Simulation summary

yttrium rhodium phosphide (Y2Rh5P2) (P4/mmm, no. 123) by r2SCAN meta-GGA -> electric field gradient V_zz at P 5.40 ×10²¹ V/m², quadrupole asymmetry parameter for phosphorus 0.00